Computed values

| crystal | symmetry | system | functional | remark | result |
|---|---|---|---|---|---|
| a-InGaO (In:Ga = 1:2) | - | Ga atom (with a share of the trapped electrons; neighbours O at 1.86, 1.96, 2.01 and 2.14 Å; nearest metal In at 2.91 Å; 1.93 Å from the defect) at an O vacancy (charge 0; the missing O was bonded to 1 In and 3 Ga; nearest metals In at 1.8 Å, Ga at 1.9 Å, Ga at 2.3 Å, Ga at 2.3 Å and Ga at 3.2 Å) | DFT (r2SCAN) | a learned potential made the glass | increase in s-electron count within the atomic sphere relative to the same atom without the defect 0.05 |
| hydroxylated (0001) surface of α-quartz SiO2, initially with 9.7 geminal silanol groups nm⁻², after adsorbing 2.8 HF nm⁻² | - | 1.44 nm² cell | r²SCAN+rVV10 | - | mean Bader charge on the unmodified surface, lifted O bonded to 1 added H -1.48 e; mean Bader charge after the modification, lifted surface O bonded to 1 H of the added atoms -1.21 e |
| reactant complex of the gas-phase reaction Al(CH3CH(CH3)O)(CH3)2 + cyclo[NHSiH2NHSiH2] → Al(NHSiH2NHSiH2OCH(CH3)2)(CH3)2 | - | singlet; second reactant: a molecular model of a silazane ring of two Si; surface modeled: silicon nitride | r²SCAN-D4//ωB97X-D3(BJ) | not checked against measurements; a structure keeps a stray imaginary mode | ΔH_298 with respect to the isolated reactants -93.6 kJ/mol |
| gaseous Ti(NMe2)(OH)2 | - | name: (dimethylamido)dihydroxotitanium | ωB97X-D3(BJ) | - | titanium–nitrogen distance 1.892 angstrom; distance between the central Ti atom and a coordinating O atom 1.818 angstrom; θ_N-Ti-O 116 deg; θ_O-Ti-O 128 deg |
| RuH(PF3)(ads) → RuH(ads) + PF3(ads) on Ru(0001) | - | - | rev-vdW-DF2 | this method puts whole depositions too far uphill; a bond is so stretched that an adsorbate may be little more than its pieces; a ligand is bound by another atom than usual | reaction energy for separately adsorbed reactants and products 0.02 eV |
| the gas-phase dissociation AlH(NiPr2)⁺ → AlH + NiPr2⁺ (rearranged) | - | - | ωB97M-V//ωB97X-D3(BJ) | not checked against measurements | E_diss at 0 K 1.65 eV |
| a-InGaZnO4 | - | O atom (of a hydroxyl; neighbours Ga at 1.89 Å (which has 4 O), Zn at 2.01 Å (5 O); H at 0.971 Å; 0.97 Å from the defect) at interstitial H (charge +1; as a hydroxyl; nearest metals Zn at 2.2 Å, Ga at 2.4 Å, In at 2.7 Å, Ga at 2.8 Å and In at 2.9 Å) | DFT (r2SCAN) | such values missed their lab check; a learned potential made the glass | ¹⁷O quadrupolar coupling constant C_Q -6.40 MHz; electric field gradient asymmetry parameter 0.49 |
| insertion reaction VCl4 + SiH2 → V(SiH2Cl)Cl3 in the gas phase | - | - | ωB97X-D3(BJ) | - | Hirshfeld partial charge on V in the reaction product 0.27 e; Hirshfeld partial charge on Si in the reaction product 0.24 e |
| IrO2 | P42/mnm | Al migration by the vacancy mechanism, on Ir's site, paired with a vacancy of Ir | RPBE on r²SCAN geometries | not checked against measurements | impurity–vacancy binding energy (positive if attractive) -0.02 eV |
| substitutional Cu at the Si site 3.0 Å below the Co/Si-terminated CoSi(100) surface | - | - | r²SCAN+rVV10 on rescaled rev-vdW-DF2 geometries | the same calculation in rev-vdW-DF2 missed its lab check on pure metals; the slab may have a lower magnetic state; the clean slab may be magnetic | substitutional energy of Cu at the Si site (μ_Cu and μ_Si from the pure solids) 1.80 eV |
| 1H-WSe2 monolayer, free-standing, with one top-side Se point vacancy and one V atom | - | - | RPBE on r²SCAN+rVV10 geometries | the same calculation in r2SCAN+rVV10 missed its lab check | maximum binding energy over all sites, relative to the free atom (positive = bound) 3.42 eV; transition-state energy for penetration relative to the free atom -0.53 eV; relative energy of the deepest site (zero: adatom on pristine sheet) -2.26 eV; ΔE_TS for passing through the sheet (ref. adatom on pristine sheet) 0.63 eV |
| gas-phase dissociative ionization e⁻ + Co(CO)2(NO)(NCMe) → Co(CO)(NO)(NCMe) + CO⁺ + 2 e⁻ | - | NCMe: acetonitrile | PBE0-D3(BJ)//ωB97X-D3(BJ) | not checked against measurements | 0 K thermochemical threshold energy 15.25 eV |
| gaseous GaMe(NMe3) | - | name: methyl(trimethylamine)gallium | ωB97X-D3(BJ) | - | distance between the central Ga atom and a coordinating C atom 2.054 angstrom; gallium–nitrogen distance 2.504 angstrom; θ_C-Ga-N 90 deg |
| gas-phase dissociative ionization e⁻ + C2H3F → CH2=CF⁺ + H + 2 e⁻ | - | parent molecule: fluoroethylene | CCSD(T)//ωB97X-D3(BJ) | - | 0 K thermochemical threshold energy 13.61 eV |
| RhF6* → RhF5* + F* step on the Si-terminated RhSi(011) slab (MnP prototype, axes b < a < c) | - | - | harmonic transition-state theory on RPBE//rev-vdW-DF2 | it probably has a faster way to split | log10 k_fwd (s⁻¹) at 200 °C 10.3; log10 k_fwd (s⁻¹) at 300 °C 10.7; log10 k_fwd (s⁻¹) at 400 °C 11.1; log10 of the reverse rate constant in s⁻¹ at 300 °C, per site at unit coverages -10.0; log10 of the reaction probability per gas-surface collision at 300 °C 0.0 |
| N at the asymmetric 60° grain boundary (-9 3 4)/(-5 -1 20) in C11b MoSi2 | - | lowest arrangement found, 3.32 solute atoms per nm² | DFT (r2SCAN) | not checked against measurements; the solute changed the boundary's structure | average ΔE_seg per solute relative to the lowest-energy bulk site in MoSi2 (negative values favor segregation) -3.51 eV |
| cleavage of the Ga–N bond by HBr in water for the Ga(OH)2(H2O)-NH2 cluster model of GaN | - | 3 further explicit waters, etchant at 1 mol/L, its parts already together, a path on which the metal first binds the new group | r²SCAN-D4/SMD//B3LYP-D4 | this method missed its lab check; the metal has fewer neighbors than in many solids, so may react far more easily than its film; the metal may hold too few waters; ωB97M-V's barriers on metals are below measured ones | ΔG‡ at 25 °C (maximum rise in G from the reactants or any prior minimum) 36.7 kJ/mol; log10 of the reaction rate per bond in 1/s from the Eyring equation at 25 °C with the preassociated etchant complex at 1 M 6.4 |
| Ti solute atom at the [1-10]-axis Σ11 symmetric tilt CSL boundary on the (113) plane of fcc Rh | - | one solute atom per 0.84 nm² | DFT (r2SCAN) | only its sign was checked against measurements | Rice-Wang ΔW_sep per solute, no solute migration to a better surface site after cleavage (< 0 embrittling) 0.08 eV; change in work of separation per unit area (solute left in its as-cleaved position) 0.02 J m-2 |
| [SbOCl2(OH)3]2- in aqueous media | - | octahedral, singlet | B3LYP-D4/C-PCM with no outer waters | - | largest harmonic wavenumber 3780 1/cm |
| monoclinic Ga2O3 | - | N at the O position (N_O), threefold (two tetrahedral Ga neighbors) O site, neutral, 1 unpaired electron, 1e20 defects/cm³ | HSE06 (partly with r²SCAN force constants) + T-matrix and Boltzmann transport | the same calculation in r2SCAN missed its lab check; leaves out scattering by the defect's spin or reorientation; the longest shear waves are probably too slow | average phonon-defect relaxation rate 1/τ at 1 THz, mass mismatch only 5.9e-05 ns⁻¹ |
| Cu2O(100) with a bridging OH density of 5.6 nm⁻², as a model of the native oxide on Cu | - | reaction O-H* + MoCl5 → O-MoCl4* + HCl at a full inhibitor layer of (dimethylamino)trimethylsilane (bound by SiMe3(NMe2) + H* → SiC3H9* + C2H7N; 2.8 per nm²), 1.43 nm² cell, gas at 10 Pa | transition-state theory on r²SCAN+rVV10 | not checked against measurements; an unconfirmed saddle; its electronic state is in doubt; the adsorbed precursor is ionized, so this holds only at about one per cell; with estimated vibrations | log10 of the net turnover frequency in s⁻¹ at 250 °C, neglecting competing reactions -9.7; log10 of the net turnover frequency in s⁻¹ at 400 °C, neglecting competing reactions -7.6; log10 of the net turnover frequency in s⁻¹ at 550 °C, neglecting competing reactions -6.1 |
| gaseous Ti(NH2)⁺ | - | triplet, cation of: amidotitanium | PBE0-D3(BJ)//ωB97X-D3(BJ) | the singlet is spin-contaminated, so the true gap is probably about twice this | E(singlet) − E(triplet) 0.44 eV |
| F + Rb system (two neutral atoms in free space) | - | lowest electronic state found, relative to the separate atoms | scalar-relativistic ωB97M-V | not checked against measurements | interaction energy at a separation of 1.6 Å -0.192 eV; interaction energy at a separation of 1.8 Å -3.341 eV |
| tetragonal P42/nmc HfO2 containing 12.5 substitutional Si atoms per 100 cation sites (dopants successively filling adjacent cation sheets normal to the polar phase's [100] direction) | - | stress-free, Hf28Si4O64 cell | DFT-PBEsol | not checked against measurements; the tetragonal cell is distorted, and is tetragonal only on average | smallest of the three pseudocubic lattice parameters 5.041 angstrom; intermediate pseudocubic lattice parameter 5.071 angstrom; long-axis lattice parameter of the pseudocubic cell 5.122 angstrom |
| TiO2 (anatase, (101) surface, no adsorbates) | - | ordered monolayer of the phosphonic acid C11H25O3P (R-PO(OH)2 → RPO3H* + H*, R = undecyl, H* on a surface anion), 5.17 molecules per nm², 2 per cell | rev-vdW-DF2 | not checked against measurements; protons moved, so the layer isn't quite the equation's product | reaction energy per molecule relative to the uncoated surface and gas-phase molecules (negative = favorable) -2.73 eV; grafting energy per unit area from the vapour onto the ungrafted surface (negative = favourable) -14.1 eV/nm² |
| a-GaZnO (Ga:Zn = 5:1) | - | O atom (bonded to 3 Ga; 3.43 Å from the defect) at interstitial H (charge -1; as a hydroxyl; nearest metals Ga at 2.3 Å, Zn at 2.8 Å, Ga at 3.0 Å, Ga at 3.1 Å and Ga at 3.1 Å) | HSE06 on r²SCAN geometries | such values missed their lab check; a learned potential made the glass; metals trap two of the electrons, and in HSE06 such forms are almost never as stable as charge +1; the sign means little, as η is near 1 | ¹⁷O quadrupolar coupling constant C_Q 4.34 MHz |
| T-phase (P42/nmc) ZrO2 (100) film with 8 layers of metal ions and vacuum on both sides | - | indexed on a 3.6 × 3.6 × 5.2 Å cell, with 1 NH3 taken up on each face per 37 Å² cell | r²SCAN+rVV10 | not checked against measurements; it may have no barrier to the lower form; sensitive to the arrangement of H; only metastable | cation interlayer distance d_7,8, counted from the higher-vacuum-level face 1.458 angstrom |
| TiCl3 adsorbed on Si-terminated C49-TiSi2(021) (axes a < c < b) | - | - | rev-vdW-DF2 | this method missed its lab check on binding energies; the surface itself rearranges | harmonic ΔG_ads at 200 °C, 10 Pa -1.02 eV; harmonic ΔG_ads at 300 °C, 10 Pa -0.74 eV; harmonic ΔG_ads at 400 °C, 10 Pa -0.46 eV |
| breakdown of Mo(CO)6* into Mo(CO)5* and CO* on an Mo(110) surface carrying a preadsorbed O layer of 4.6 atoms per nm² | - | 1.75 nm² cell | harmonic transition-state theory on RPBE//rev-vdW-DF2 | may be too fast, as any rise to the separated fragments isn't counted | log10 k_fwd (s⁻¹) at 200 °C 8.2; log10 k_fwd (s⁻¹) at 300 °C 9.0; log10 k_fwd (s⁻¹) at 400 °C 9.5; log10 of the probability of reaction per impinging gas molecule at 300 °C, provided the layer does not block it 0.0 |
| NbO(OH)2–ONbO(OH)2 + H3O⁺(aq) (Nb–O acid hydrolysis, Nb2O5 cluster model) | - | 3 further explicit waters, etchant at 1 mol/L, hydrolysis | PBE0-D3(BJ)/SMD//B3LYP-D4 | this method missed its lab check; includes the metal's uptake of water; the metal may hold too few waters; forms with a further bridge, which can be much lower, were left out | G_rel of the reactant complex (RC) at 25 °C, with the infinitely separated reactants set to zero -7.4 kJ/mol; ΔG_PC relative to isolated reactants (T = 25 °C) 34.3 kJ/mol |
| hexagonal La2O3 | - | vacant O site (Va_O), on the O site with 4 La neighbours at a mean 2.39 Å, net spin 0 μB at charge +2 and 1 μB at charge +1, in a metastable form at charge +1 | DFT (r2SCAN) | the host also self-traps holes; such barriers missed their lab check, and real ones can be far lower | classical hole-capture energy barrier from the crossing of the configuration-coordinate curves, initial charge +1 1.34 eV; Marcus hole-capture barrier, q = +1 1.02 eV |
| AlN | #186 | ordered alloy with B substituting for 1 of 6 Al atoms, wurtzite structure, neutral Al5BN6 cell of symmetry P31m, in tension along [0001], other stresses relaxed | DFT (r2SCAN) | - | ε_trans along [2-1-10] at ε_axial = +1% -0.2 %; ε_trans along [2-1-10] at ε_axial = +2.5% -0.4 %; ε_trans along [2-1-10] at ε_axial = +5% -0.8 %; ε_trans along [2-1-10] at ε_axial = +6.2% -1.0 %; ε_trans along [2-1-10] at ε_axial = +7.5% -1.1 %; ε_trans along [2-1-10] at ε_axial = +8.1% -1.2 % |